Computed values

HSE06 on r2SCAN geometries run on CdTe (F-43m, cubic), extrinsic Frank partial, Burgers vector b = 1/3⟨111⟩, dislocation line ∥ ⟨110⟩, stacking fault plane (111), most stable core found, periodic dipole array, core–core distance 24 Å (remark: not checked against measurements) finished: average line energy of the Cd- and Te-terminated dislocation cores, sum of core, elastic strain and fault terms = 0.582 eV/Å